First-principles data

trirutile-type Al2TeO6 was studied in DFT (r2SCAN), where its mean Bader charge (Al) equals 2.60 e, its mean Bader charge (Te) equals 3.51 e and its mean Bader charge (O) equals -1.45 e.
Within DFT (r2SCAN), monoclinic Cs3U2O6(AsO4) in C2/c is found to have an electrons per atom (filled shells, As 4s) of 0.6, a band centre from the valence band top (filled shells, As 4s) of -8.36 eV, an electrons per atom (filled shells, As 4p) of 1.2, a band centre from the valence band top (filled shells, As 4p) of -4.83 eV, an electrons per atom (filled shells, O 2p) of 4.7 and a band centre from the valence band top (filled shells, O 2p) of -2.13 eV.
Within DFT (r2SCAN), trigonal yttrium rhodium antimonide (Y2Rh12Sb7) in P-3 is found to have a volume of 18.2 Å³/atom.
cubic strontium iridium arsenide (SrIrAs) in P213 was studied in DFT (r2SCAN), where its plasma frequency equals 2.57 eV, its rms Fermi velocity equals 5.31 ×10⁵ m/s and its resistivity times mean free path equals 39.7 ×10⁻¹⁶ Ω m².
orthorhombic lutetium silver selenide (LuAgSe2) in P212121 was studied in r²SCAN shifted to the HSE06 gap, where its calculated onset above band gap equals 0.63 eV, its onset of direct absorption at 10 per μm equals 3.13 eV, its direct absorption at 589 nm equals 0.015 per μm and its efficiency of an ideal solar cell 0.5 μm thick by direct absorption equals 8.7 %.
monoclinic yttrium sulfide (Y5S6) in C2/m was studied in DFT (r2SCAN), where its daylight through a 10 nm film equals 89 %, its width of hyperbolic range equals 0.00 eV and its mean interband ε2 from 800 to 2500 nm equals 7.4.
Within DFT (r2SCAN), Mg2RhSi3 in P63/mmc is found to have a mean interband ε2 from 800 to 2500 nm of 26.
monoclinic ordered AgGaTe0.5S1.5 in C2 was studied in DFT (r2SCAN), where its field gradient Vzz (Te) equals -29.0 ×10²¹ V/m² and its field gradient's asymmetry (Te) equals 0.81.
Within DFT (r2SCAN), orthorhombic SrAgGa2 intermetallic in Cmcm is found to have an absorption of a small sphere in water (400 to 700 nm) of 19 μm²/μm³ and an absorption of a small sphere in water (700 to 1350 nm) of 4.5 μm²/μm³.
tetragonal titanium palladium arsenide (Ti3Pd4As4) in I-42m was studied in DFT (r2SCAN), where its nearest neighbours (Pd–As) equals 2.52 Å and its nearest neighbours (Ti–Pd) equals 2.53 Å.
orthorhombic SrAg3Zn2 intermetallic in Cmcm was studied in DFT (r2SCAN), where its bulk modulus equals 60 GPa.
tetragonal MgNi15Sn4 intermetallic in P4/mmm was studied in DFT (r2SCAN), where its calculated band gap with spin-orbit coupling equals 0.00 eV.